Computed values

According to r²SCAN, an O atom (bonded to 3 In and 1 Ga; 3.38 Å from the defect) at an O vacancy holding one H (charge -1; as H on metal; the missing O was bonded to 2 Ga and 1 Zn; nearest metals In at 2.0 Å, In at 2.1 Å, In at 2.4 Å, Ga at 2.8 Å and Ga at 3.5 Å) in non-crystalline InGaZnO<sub>4</sub> (remark: not checked against measurements; a learned potential made the glass; it may ionize in a larger cell; metals trap two of the electrons, and in HSE06 such forms are almost never as stable as charge +1; without the cell's charged background, about 0.2 eV higher per unit of positive charge; with the core hole its sign may differ) has an O 1s binding energy shift without final-state effects, relative to the O average in the defect-free film of -0.42 eV and an O 1s BE shift (initial state only, same atom, defective minus pristine) of -0.35 eV.